DFT results

formula & space group & case & functional & remark & result \\
\hline
rhombohedral Bi$_2$Te$_3$ & R$\bar{3}$m & Te-site Ge (Ge$_{\mathrm{Te}}$), Wyckoff site 6c, coordinated by 3 Bi and 2 Te at an average distance of 3.36 Å, chemical potentials set to those of the pure elements & r2SCAN+rVV10 with HSE06 band edges & not checked against measurements & formation energy with Fermi level in mid gap 1.88 eV; most stable charge with Fermi level in mid gap -2 e \\
orthorhombic Ta$_3$N$_5$ & - & Ta-site vanadium, occupying 8f with 6 N neighbours averaging 2.09 Å, pure elements as chemical-potential references & r2SCAN with HSE06 band edges & not checked against measurements & formation energy with Fermi level in mid gap 1.66 eV; most stable charge with Fermi level in mid gap 0.00 e \\
cubic ordered Ga$_{0.25}$Al$_{0.75}$P & P$\bar{4}$3m & Au at an interstitial site (Au$_{\mathrm{i}}$), ordered compound, μ$_i$ set to the pure elements & HSE06 & a lower state may be missing; not checked against measurements & formation energy with Fermi level in mid gap 2.44 eV; most stable charge with Fermi level in mid gap 1 e; formation energy with Fermi level at valence band top (charge +1) 1.29 eV; formation energy with Fermi level at valence band top (charge -1) 4.72 eV \\
MgAl$_2$O$_4$ spinel & - & Mg-site Bi (Bi$_{\mathrm{Mg}}$), Δμ$_i$ = 0 for all elements, relative to the elemental phases & rev-vdW-DF2 with HSE06 band edges & not checked against measurements & formation energy with Fermi level in mid gap 6.48 eV; most stable charge with Fermi level in mid gap 1 e \\
ordered Hf$_{0.5}$Zr$_{0.5}$O$_2$ & P2$_1$ & Hf-site Er (Er$_{\mathrm{Hf}}$), ordered compound, μ$_i$ set to the pure elements & rev-vdW-DF2 with HSE06 band edges & the guest's 4f shell is frozen; not checked against measurements & formation energy with Fermi level in mid gap 0.66 eV; most stable charge with Fermi level in mid gap -1 e \\
1T-HfS$_2$ & - & S-site I (I$_{\mathrm{S}}$), Δμ$_i$ = 0 for all elements, relative to the elemental phases & r2SCAN+rVV10 with HSE06 band edges & not converged with the cell's size; not checked against measurements & formation energy with Fermi level in mid gap 0.67 eV; most stable charge with Fermi level in mid gap 1 e \\
cubic ordered Mg$_{0.25}$Zn$_{0.75}$Se & P$\bar{4}$3m & Se-site Si (Si$_{\mathrm{Se}}$), ordered compound, μ$_i$ set to the pure elements & HSE06 & not checked against measurements & formation energy with Fermi level in mid gap 4.63 eV; most stable charge with Fermi level in mid gap 0.00 e; formation energy with Fermi level at valence band top (charge +4) 1.71 eV; formation energy with Fermi level at valence band top (charge +2) 2.90 eV; formation energy with Fermi level at valence band top (charge 0) 4.63 eV; formation energy with Fermi level at valence band top (charge -1) 6.11 eV \\
trigonal Te & P3121 & Br on Te's site, with the pure elements as reservoirs & HSE06 & an unsure finite-size correction; not checked against measurements & formation energy with Fermi level in mid gap 0.16 eV \\
InSb & - & In-site Sc (Sc$_{\mathrm{In}}$), Δμ$_i$ = 0 for all elements, relative to the elemental phases & rev-vdW-DF2 with HSE06 band edges & an unsure finite-size correction; not checked against measurements & formation energy with Fermi level in mid gap -0.54 eV; most stable charge with Fermi level in mid gap 0.00 e \\
orthorhombic ordered Mg$_{0.5}$Zn$_{0.5}$O & Pmc2$_1$ & Zn-site Rh (Rh$_{\mathrm{Zn}}$), ordered compound, μ$_i$ set to the pure elements & HSE06 & a hybrid suits this metal reservoir poorly; not checked against measurements & formation energy with Fermi level in mid gap 3.31 eV; most stable charge with Fermi level in mid gap 1 e; formation energy with Fermi level at valence band top (charge +2) 0.46 eV; formation energy with Fermi level at valence band top (charge +1) 1.38 eV; formation energy with Fermi level at valence band top (charge 0) 3.43 eV \\
cubic ordered Ga$_{0.875}$Al$_{0.125}$As & F$\bar{4}$3m & Ga-site Ta (Ta$_{\mathrm{Ga}}$), ordered alloy, Wyckoff position 4a, coordinated by 4 As at an average distance of 2.46 Å, chemical potentials referenced to the elemental phases & HSE06 & a hybrid suits this metal reservoir poorly; not checked against measurements & formation energy with Fermi level in mid gap 2.38 eV; most stable charge with Fermi level in mid gap 0.00 e; formation energy with Fermi level at valence band top (charge +2) 1.58 eV; formation energy with Fermi level at valence band top (charge +1) 1.75 eV; formation energy with Fermi level at valence band top (charge 0) 2.38 eV \\
orthorhombic Si$_2$CN$_4$ & Aea2 & Fe at an interstitial site (Fe$_{\mathrm{i}}$), Δμ$_i$ = 0 for all elements, relative to the elemental phases & HSE06 & a lower state may be missing; a hybrid suits this metal reservoir poorly; not checked against measurements & formation energy with Fermi level in mid gap 2.25 eV; most stable charge with Fermi level in mid gap 1 e; formation energy with Fermi level at valence band top (charge +2) -2.91 eV; formation energy with Fermi level at valence band top (charge +1) -0.64 eV; formation energy with Fermi level at valence band top (charge 0) 2.70 eV; formation energy with Fermi level at valence band top (charge -1) 6.48 eV \\
cubic ZnS & - & P at an interstitial site (P$_{\mathrm{i}}$), Δμ$_i$ = 0 for all elements, relative to the elemental phases & HSE06 & a lower state may be missing; not checked against measurements & formation energy with Fermi level in mid gap 4.05 eV; most stable charge with Fermi level in mid gap 0.00 e; formation energy with Fermi level at valence band top (charge +3) 1.37 eV; formation energy with Fermi level at valence band top (charge +1) 2.50 eV; formation energy with Fermi level at valence band top (charge 0) 4.05 eV; formation energy with Fermi level at valence band top (charge -1) 6.13 eV \\
cubic ordered Mg$_{0.125}$Zn$_{0.875}$Se & F$\bar{4}$3m & Zn-site Co (Co$_{\mathrm{Zn}}$), ordered alloy, 4b site with 4 Se nearest neighbors at an average distance of 2.47 Å, chemical potentials set to those of the pure elements & r2SCAN with HSE06 band edges & not checked against measurements & formation energy with Fermi level in mid gap 1.12 eV; most stable charge with Fermi level in mid gap 0.00 e \\
cuprite Cu$_2$O & - & Mn at an interstitial site (Mn$_{\mathrm{i}}$), Δμ$_i$ = 0 for all elements, relative to the elemental phases & HSE06 & a lower state may be missing; the guest may have taken a host atom's site; a hybrid suits this metal reservoir poorly; not checked against measurements & formation energy with Fermi level in mid gap 1.35 eV; most stable charge with Fermi level in mid gap 1 e; formation energy with Fermi level at valence band top (charge +1) 0.34 eV; formation energy with Fermi level at valence band top (charge 0) 1.98 eV \\
monoclinic Al$_7$BN$_8$ & Cm & B-site Li (Li$_{\mathrm{B}}$), ordered compound, μ$_i$ set to the pure elements & HSE06 & not checked against measurements & formation energy with Fermi level in mid gap 0.40 eV; most stable charge with Fermi level in mid gap -2 e; formation energy with Fermi level at valence band top (charge +4) 1.99 eV; formation energy with Fermi level at valence band top (charge 0) 3.43 eV; formation energy with Fermi level at valence band top (charge -1) 4.10 eV; formation energy with Fermi level at valence band top (charge -2) 5.45 eV \\
MgZnSe2 & P-4m2 & interstitial F, an ordered alloy, with the pure elements as reservoirs & HSE06 & a lower state may be missing; not checked against measurements & formation energy with Fermi level in mid gap -2.79 eV; most stable charge with Fermi level in mid gap -1 e; formation energy with Fermi level at valence band top (charge +1) -2.93 eV; formation energy with Fermi level at valence band top (charge -1) -1.32 eV \\
tetragonal ordered Ga$_{0.5}$Al$_{0.5}$Sb & P$\bar{4}$m2 & Al-site P (P$_{\mathrm{Al}}$), ordered compound, μ$_i$ set to the pure elements & r2SCAN+rVV10 with HSE06 band edges & not checked against measurements & formation energy with Fermi level in mid gap 2.11 eV; most stable charge with Fermi level in mid gap 1 e \\
triclinic ordered GeSe$_{0.25}$S$_{0.75}$ & P$\bar{1}$ & Ag at an interstitial site (Ag$_{\mathrm{i}}$), ordered compound, μ$_i$ set to the pure elements & HSE06 & a lower state may be missing; not checked against measurements & formation energy with Fermi level in mid gap 1.22 eV; most stable charge with Fermi level in mid gap 1 e; formation energy with Fermi level at valence band top (charge +1) 0.40 eV; formation energy with Fermi level at valence band top (charge -1) 2.75 eV \\
Y$_3$Al$_5$O$_{12}$ garnet & - & Y-site Li (Li$_{\mathrm{Y}}$), Δμ$_i$ = 0 for all elements, relative to the elemental phases & HSE06 & a hybrid suits this metal reservoir poorly; not checked against measurements & formation energy with Fermi level in mid gap 6.51 eV; most stable charge with Fermi level in mid gap -2 e; formation energy with Fermi level at valence band top (charge +4) 8.36 eV; formation energy with Fermi level at valence band top (charge +1) 9.42 eV; formation energy with Fermi level at valence band top (charge 0) 10.02 eV; formation energy with Fermi level at valence band top (charge -1) 11.24 eV \\
ceria (CeO2) & Fm-3m & Be on Ce's site, with the pure elements as reservoirs & r2SCAN with HSE06 band edges & not checked against measurements & formation energy with Fermi level in mid gap 8.72 eV; most stable charge with Fermi level in mid gap -2 e \\
BN & F-43m & interstitial Ar, with the pure elements as reservoirs & rev-vdW-DF2 with HSE06 band edges & a lower state may be missing; not checked against measurements & formation energy with Fermi level in mid gap 24.01 eV; most stable charge with Fermi level in mid gap 1 e \\
γ-InSe & R3m & Bi on Se's site, on the 3a site with 3 In neighbours at a mean 2.65 Å, with the pure elements as reservoirs & r2SCAN+rVV10 with HSE06 band edges & not checked against measurements & formation energy with Fermi level in mid gap 2.01 eV; most stable charge with Fermi level in mid gap -1 e \\
luzonite Ga3AlAs4 & P-43m & Cr on Al's site, an ordered alloy, with the pure elements as reservoirs & r2SCAN with HSE06 band edges & not checked against measurements & formation energy with Fermi level in mid gap 1.87 eV; most stable charge with Fermi level in mid gap 0.00 e \\